Simulation summary

r²SCAN (VASP) run on Au in Fm-3m, #225, Zn replacing Au at the coherent twin interface with (111) twin plane (remark: not checked against measurements) finished: E_seg at the site nearest the fault plane, negative for binding = -0.010 eV
r²SCAN+rVV10 on rescaled rev-vdW-DF2 geometries run on Rh_Ni defect 1.4 Å beneath the Al-terminated (100) surface of NiAl (remark: the same calculation in rev-vdW-DF2 missed its lab check on pure metals) finished: segregation energy relative to the equivalent site 4.3 Å below the surface (negative if this site is favored) = -0.07 eV
RPBE on r²SCAN geometries run on Ta in Im-3m, #229, Zn replacing Ta at the coherent twin interface with (112) twin plane, with an in-plane translation away from the ideal structure (remark: not checked against measurements; the reference site may not be converged) finished: E_seg at the site nearest the fault plane, negative for binding = -0.065 eV
HSE06 on r²SCAN geometries run on SiC in P63mc, #186, interstitial lithium at a (0001) single Shockley-type stacking fault, (3,1) in Zhdanov notation,, 4H polytype, Zhdanov notation read towards the Si face, charge state +1 (remark: not checked against measurements) finished: segregation energy at the lowest site near the fault centre, negative if bound, from the lower-energy side of the polar fault = 0.010 eV
PBEsol on rescaled r²SCAN geometries (VASP) run on AlN in F-43m, Te on N's site at the intrinsic stacking fault on (111), charge +1 (remark: not checked against measurements; uncertain by about 0.02 eV from the potential step across the fault) finished: dopant segregation energy at the site closest to the fault plane, taken from the side of the polar fault with the lower dopant energy, negative values meaning segregation is favored = 0.578 eV, minimum segregation energy over sites near the planar fault, for the side of the polar fault on which the defect has the lower energy, negative if bound to the fault = -0.227 eV
RPBE on r²SCAN geometries run on Pt in Fm-3m, Zr on Pt's site at the top of the slip by 1/6[11-2] on (111) (remark: not checked against measurements) finished: E_seg at the site nearest the fault plane, negative for binding = -0.119 eV, minimum segregation energy among sites near the fault, negative if attractive = -0.133 eV
HSE06 on r²SCAN geometries (VASP) run on BP in F-43m, #216, Tl replacing B at the coherent twin interface with (111) twin plane, rotational twin, charge state 0 (remark: not checked against measurements) finished: E_seg at the site nearest the fault plane, negative for binding = -0.224 eV
rev-vdW-DF2 run on Zr_Si defect 0.4 Å beneath the Sc-terminated (010) surface of ScSi, unit-cell axes c < a < b (remark: this method missed its lab check on pure metals; not fully relaxed; reference state: run without spin, though it may be magnetic) finished: segregation energy relative to the equivalent site 5.4 Å below the surface (negative if this site is favored) = -0.73 eV